DFT results

Within r2SCAN meta-GGA, CsSrRu2Rh2Ge2As2 (P-4m2, No. 115) is found to have a volume of 22 Å³/atom.
Within r2SCAN meta-GGA, the (010) surface of Ni3N (Cmmm) is found to have an adsorption energy of whole H2O in r2SCAN of -0.31 eV.
Within r2SCAN meta-GGA, RhTi3Se6 (R-3, No. 148) is found to have a density of 6.03 g/cm³, an energy above competing phases of 11 meV/atom, a cohesive energy of 4.63 eV/atom and a states at Fermi level of 0.58 per eV per atom.
Within r²SCAN+U, MgNiMnO4 (Imma, No. 74) is found to have a largest atomic moment of 2.63 μB, a magnetisation of 0.16 T and a lead of parallel spins over the best other order of -34.8 meV per magnetic atom.
Within r²SCAN+rVV10, Sc3TiRh4BiTe3 (P-43m, No. 215) is found to have a calculated band gap of 0.8 eV.
Within r2SCAN meta-GGA, NaYBi2MgI12 (P312, No. 149) is found to have a density of 4.68 g/cm³, an energy above competing phases of 1 meV/atom and a cohesive energy of 2.59 eV/atom.
Within r²SCAN+U, perovskite GdTiO3 is found to have a bulk modulus of 188 GPa.
The (01-14) surface of Ti4Be2C5 (P-3m1, No. 164) was studied in r2SCAN meta-GGA, where its surface energy equals 1.9 J/m2.
BO (R-3m) was studied in r²SCAN+D4, where its net moment equals 0.0 μB/atom.
FeNi7N (Pmma, No. 51) was studied in r2SCAN meta-GGA, where its density equals 8.54 g/cm³, its energy above competing phases equals 60 meV/atom, its cohesive energy equals 4.67 eV/atom and its states at Fermi level equals 0.67 per eV per atom.
The (110) surface of Na3SeF (Pm-3m, No. 221) was studied in r2SCAN meta-GGA, where its surface energy equals 0.4 J/m2.
Within r2SCAN meta-GGA, Ca6Zr7Ti(BO3)14 (R-3, No. 148) is found to have an energy of formation of -3.1 eV/atom.